compound  space group  theory  remark  formation energy referenced to the P-3m1 phases of NaInSe2 and NaInS2 [meV per atom]
Na3In3Se2S4  C2/m  HSE  doubtful: it includes the strain energy of another functional's geometry  6.117